compound & space group & functional & result \\
\hline
Ta$_5$N$_6$ & P6$_3$22 & DFT-r2SCAN & magnetization M 0.00 Bohr magnetons per atom \\
Ba2LaYPd4 & Pmm2 & DFT-r2SCAN & D$_{calc}$ 6.95 g/cm^3; energy above the lowest-energy combination of other phases 27 meV/atom; cohesive energy E$_c$ 4.28 eV/atom; DOS at the Fermi level 0.60 per eV per atom \\
MgTa$_2$C$_3$ & C2/m & DFT-r2SCAN & G 183 GPa; E 440 GPa \\
MgCd$_3$S$_4$ & Pmn2$_1$ & r2SCAN+rVV10 & D$_{calc}$ 4.18 g/cm^3; energy above the lowest-energy combination of other phases 12 meV/atom; cohesive energy E$_c$ 3.26 eV/atom \\